Computed values

cubic diamond (carbon), +1.2% uniaxial strain along [111] by DFT-LDA -> computed bandgap 4.11 eV; vs expt.: unstrained C (diamond, Fd-3m): band gap 5.5 eV (298 K)